Calculated properties

| Formula | Symmetry | Theory | Alloy formation enthalpy from the P-6m2 parent compounds Li6AsBi and Li6AsP [meV/atom] |
|---|---|---|---|
| As2BiLi12P | Imm2, No. 44 | GGA-PBEsol | 4.365 |